Calculated properties

* the gas-phase ligand exchange Rh(MeCp)(chd) + AlH3 → RhH(chd) + AlH2(MeCp), chd: 1,3-cyclohexadiene: ωB97X-D3(BJ) Rh-H distance (new bond, first product) 1.60 Å, Mayer bond order of the first product's new rhodium–hydrogen bond 0.90, Hirshfeld charge q(Rh) in the first product 0.22 e, length of the new aluminum–carbon bond in the second reaction product 2.22 Å, Al–C Mayer bond order in the second product (new bond) 1.86, Hirshfeld atomic charge of Al in the second reaction product 0.39 e
* the gas-phase ligand exchange RhH(CO)4 + AlCl3 → RhCl(CO)4 + AlHCl2: ωB97X-D3(BJ) d(Rh-H) for the reacting bond of reactant 1 1.58 Å, Rh–H Mayer bond order in the first reactant (reacting bond) 0.78, Hirshfeld atomic charge on rhodium in reactant 1 0.16 e, bond distance d(Al–Cl) (reactant 2, reacting bond) 2.07 Å, BO_Mayer(Al–Cl) of the reacting bond in reactant 2 1.27, Al Hirshfeld charge (reactant 2) 0.54 e
* gas-phase ligand exchange Rh(acac)3 + BH3 → RhH(acac)2 + BH2OC(CH3)(CHC(CH3)(O)), acac: acetylacetonate: ωB97X-D3(BJ) Rh-H distance (new bond, first product) 1.49 Å, Mayer bond order of the first product's new rhodium–hydrogen bond 0.98, Hirshfeld charge q(Rh) in the first product 0.45 e, length of the new boron–oxygen bond in the second reaction product 1.53 Å, B–O Mayer bond order in the second product (new bond) 1.58, Hirshfeld atomic charge of B in the second reaction product 0.06 e
* vapor-phase conversion of Rh(CH₂CHCH₂)(CO)₂ and AlH₃ into RhH(CO)₂ and AlH₂(CH₂CHCH₂) by exchange of ligands: ωB97X-D3(BJ) Rh-H distance (new bond, first product) 1.52 Å, Mayer bond order of the first product's new rhodium–hydrogen bond 0.92, Hirshfeld charge q(Rh) in the first product 0.08 e, length of the new aluminum–carbon bond in the second reaction product 2.01 Å, Al–C Mayer bond order in the second product (new bond) 1.56, Hirshfeld atomic charge of Al in the second reaction product 0.39 e